When NbV3W (space group C2/m) is calculated with r2SCAN, the number of 4d electrons per niobium atom in filled states is 4.4, the EF-referenced center of mass of the occupied Nb 4d partial DOS is -1.93 eV, the number of 3d electrons per vanadium atom in filled states is 3.9, the EF-referenced center of mass of the occupied V 3d partial DOS is -1.44 eV, the number of 5d electrons per tungsten atom in filled states is 5.1 and the EF-referenced center of mass of the occupied W 5d partial DOS is -2.19 eV.

When sodium protactinium oxide (Na₄PaO₅) (space group I4/m) is calculated with r2SCAN, the number of 6d electrons per protactinium atom in filled states is 1.7, the EF-referenced center of mass of the occupied Pa 6d partial DOS is -2.76 eV, the number of 5f electrons per protactinium atom in filled states is 1.6, the EF-referenced center of mass of the occupied Pa 5f partial DOS is -1.52 eV, the number of 2p electrons per oxygen atom in filled states is 4.8 and the EF-referenced center of mass of the occupied O 2p partial DOS is -1.69 eV.

When nickelboussingaultite ((NH₄)₂Ni(SO₄)₂·6H₂O) is calculated with r²SCAN+U+rVV10, the number of 3p electrons per sulfur atom in filled states is 1.2, the VBM-referenced center of mass of the occupied S 3p partial DOS is -5.99 eV, the number of 2p electrons per oxygen atom in filled states is 5.0 and the VBM-referenced center of mass of the occupied O 2p partial DOS is -3.31 eV.

When MgNi₂SbO₆ (space group R3) is calculated with r²SCAN+U, the number of 3d electrons per nickel atom in filled states is 8.1, the EF-referenced center of mass of the occupied Ni 3d partial DOS is -3.29 eV, the number of 5s electrons per antimony atom in filled states is 0.7, the EF-referenced center of mass of the occupied Sb 5s partial DOS is -8.63 eV, the number of 5p electrons per antimony atom in filled states is 1.0 and the EF-referenced center of mass of the occupied Sb 5p partial DOS is -5.45 eV.